crystal	space group	system	functional	remark	density of states within about 0.2 eV of the Fermi level [states/eV per atom]
Ga2CO	P3m1	-	PBE+D3(BJ)	-	0.131
PdAu	R-3m	(11-20) slab, d_slab = 5.6 Å	GGA-PBEsol	doubtful	1.038